Simulation summary

| formula | case | method | remark | result |
|---|---|---|---|---|
| clean wurtzite ZnO(10-10) | ordered monolayer of the carboxylic acid C8H8O2 (R-COOH → RCOO* + H*, R = benzyl, H* on a surface anion), surface density 3.98 molecules per nm², 2 in each cell | optB88-vdW on rev-vdW-DF2 geometries | not checked against measurements | energy change per molecule on reaction of the gas with the uncoated surface (negative if energy is released) -2.77 eV |
| α-cristobalite SiO2(101) surface with 4.9 single silanol groups per nm² | V atom (in Cl2HOV; bonded to O and 2 Cl, and to 2 O of the surface) of the adsorbed product of the step O-VCl3* + H2O + H2O → O-VCl2(OH)* + HCl + H2O (earlier: VCl4 binds at O-H and loses Cl as HCl), at a coverage of 0.61/nm² | PBEsol ΔSCF on r2SCAN+rVV10 geometries | not checked against measurements; the product may have lower forms; less sure, as electrons probably drifted into a level that the hole pulls down; about the mean of a spin-split line; less sure for a transition metal in a compound | V 2p3/2 binding energy shift vs. gaseous VOCl3 (reference V bonded to O and 3 Cl) -1.67 eV |
| atomically adsorbed hydrogen on CO-covered RuAl(100) (Al-terminated, initial CO coverage 11.2/nm²) | cell cross-section 1.07 nm^2 | RPBE//rev-vdW-DF2 | the same calculation in rev-vdW-DF2 missed its lab check on clean surfaces; an adsorbed state may be short-lived | formation energy w.r.t. H2 gas 0.00 eV; change in E_ads with respect to the pristine surface (positive = less strongly bound) 0.16 eV |
| the Σ5 (310)[001] symmetric tilt grain boundary in fcc Cu | pulled along its normal at 0 K with the lateral lattice held, 40-site bicrystal 3.6 Å across at its narrowest with boundaries 12 Å apart, 520 eV cutoff, strain counted from the clean bicrystal's length, tension positive | GGA-PBEsol | - | normal traction at 0% strain 1.0 GPa; normal traction at 3% strain 6.2 GPa; normal traction at 6% strain 10.4 GPa; normal traction at 9% strain 13.7 GPa; normal traction at 12% strain 16.0 GPa; normal traction at 15% strain 18.0 GPa |
| transition state for diffusion of O into the Mo/Si-terminated tetragonal MoSi2(110) surface | O adlayer at 9.3 atoms nm⁻², 5 per cell, its weakest-bound atom between the most stable site no deeper than 2.15 Å and the most stable site 2.15–4.3 Å deep, other adatoms left on the surface | rev-vdW-DF2 | the saddle leads to a state with a displaced host atom | maximum displacement d_max of any host atom in response to all O in the supercell 1.32 Å; energy cost of the host-lattice distortion caused by all O atoms in the cell together 3.76 eV |
| lutetium-doped ZrO2 in the polar Pca2_1 phase, Lu on 6.25% of cation sites with compensating V_O on 1.56% of O sites | (001) layer under equibiaxial strain of 0%, one Zr30Lu2O63 special quasi-random cell, domain-wall-free switching through Pbcm with oxygen displaced across the cation layers | LDA | the same calculation in r2SCAN+rVV10 missed its lab check; real films switch at far lower fields | intrinsic coercive field from the maximum slope of the switching path, forward 16.6 MV/cm; intrinsic coercive field for backward switching, from the steepest slope of the energy path 15.6 MV/cm |
| dissociative electron attachment to gas-phase Nb(CF3)Cl4 forming CF3⁻ and NbCl4 | - | PBE0-D3(BJ)//ωB97X-D3(BJ) | not checked against measurements | thermochemical threshold Eth(0 K) -0.16 eV |
| baddeleyite-type HfO2 | Ti at an interstitial site (Ti_i), charge 0, atom: O with 1 Ti at 2.06 Å and 3 Hf at 2.09 to 2.16 Å, 2.1 Å from the defect | PBEsol ΔSCF on r2SCAN geometries | such values missed their lab check; the ground state's spin is unsure | O 1s core-level shift relative to the same site in the perfect crystal 0.44 eV; O 1s core-level binding energy shift relative to the average over O sites in the perfect crystal 0.20 eV |
| amorphous In-Ga-Zn oxide (In:Ga:Zn = 5:1:6) | O atom (neighbours In at 2.05 Å (which has 3 O), In at 2.10 Å (6 O), In at 2.19 Å (6 O); 3.58 Å from the defect) at an O vacancy with one H 2.7 Å away (charge 0; as H on metal; the missing O was bonded to 2 In and 2 Zn; the metals nearest to the vacant site are In at 2.0 Å, Zn at 2.0 Å, In at 2.2 Å, Zn at 2.7 Å and Ga at 3.6 Å) | HSE06 on r2SCAN geometries | a learned potential made the glass; this form is never the stable one in HSE06 | Ns↑ − Ns↓ in the atom's PAW sphere 0.005 electrons; p contribution to the atom's net spin in its projector augmented-wave (PAW) sphere 0.066 electrons |
| inward hopping of H atoms at the TiSi(210) surface with Si/Ti termination | axes b < c < a, 1.0 H atoms/nm², from its most stable site up to 2.15 Å deep to that 2.15 to 4.3 Å deep, no tunneling | r2SCAN+rVV10 + harmonic transition-state theory on rescaled rev-vdW-DF2 geometries and vibrations | not checked against measurements | rate constant at 200 °C expressed as log₁₀(k/s⁻¹) 3.2; rate constant at 300 °C expressed as log₁₀(k/s⁻¹) 5.0; rate constant at 400 °C expressed as log₁₀(k/s⁻¹) 6.2 |
| vapor-phase oxidative addition (OA) step Ru(C6H6) + CH4 → RuH(C6H6)(CH3) | - | r2SCAN-D4//ωB97X-D3(BJ) (ωB97X-V for some structures) | the same calculation in ωB97M-V missed its lab check on transition metals' reaction enthalpies | molar reaction enthalpy ΔrH at T = 298 K -98.3 kJ/mol |
| amorphous In-Ga-Zn oxide (In:Ga:Zn = 1:1:4) | In atom (bonded to 4 O; 2.75 Å from the defect) at interstitial H (charge +1; as a hydroxyl; nearest metals Zn at 2.4 Å, Ga at 2.4 Å, Zn at 2.6 Å, In at 2.7 Å and Ga at 3.3 Å) | r²SCAN | such values missed their lab check, which had only other elements; a learned potential made the glass; includes a lasting rearrangement of the glass | C_Q(¹¹⁵In) 212 MHz; electric-field-gradient (EFG) asymmetry η 0.58 |
| gaseous TeHMe | name: hydrido(methyl)tellurium | binary-encounter-Bethe (BEB) theory on G0W0 levels//ωB97X-D3(BJ) | not checked against measurements | electron energy at which the ionization cross section peaks 56 eV |
| As on Ga's site with added H near the interface of Al2O3 on As-terminated In0.5Ga0.5As(001) | 5.5 Å into the In0.5Ga0.5As from interface 1, the upper As-terminated (001) face of In0.5Ga0.5As against Al2O3 | HSE | one site in one model | total spin magnetic moment (q = -1) 0.00 μB |
| P-stacked heterobilayer of GaSe-structured AlSe over HfSe2 with the AbC BccB stacking sequence | site letters run upward, cations lowercase and anions uppercase, layers constrained to equal in-plane lattice constants | r2SCAN+rVV10 | not checked against measurements | absolute Γ-point VBM position (referenced to the vacuum above) -5.864 eV; contribution of layer 1 from the bottom to the valence band maximum 100 %; contribution of layer 2 from the bottom to the valence band maximum 0.00 %; E_CBM at M w.r.t. the vacuum above the top surface -4.949 eV; CBM weight on layer 1 from the bottom 100 %; CBM weight on layer 2 from the bottom 0.00 % |
| diamond-cubic Ge | complex formed by F at an interstitial site and substitutional S (F_i–S_Ge), ground-state structure at each charge state q | HSE | it may have changed its form; a charge isn't stable at this strain | formation energy shift for q = -1 at EF = EV under +2% in-plane biaxial strain on (001), energetically preferred orientation -440 meV |